DFT results

compound	symmetry	theory	calculated smallest direct gap [eV]
ZnSiPSb	No. 9	HSE	1.462